First-principles data

GeTi$_3$O$_8$ [P-4m2], at the lattice parameters of HfTi$_3$O$_8$ | DFT-PBE (remark: without LO-TO splitting) | highest zone-center phonon: 623 cm⁻¹
GaAl3P2As2 [P3m1] | DFT-PBEsol | lattice constant a: 3.929 Å | lattice constant c: 12.92 Å | density: 3.484 g/cm³ | mean distance to the nearest neighbour: 2.397 Å